Simulation summary

FeCo4Ni8 (No. 12) by MEAM (force field) (remark: without LO-TO splitting) -> highest Γ-point phonon frequency 311 1/cm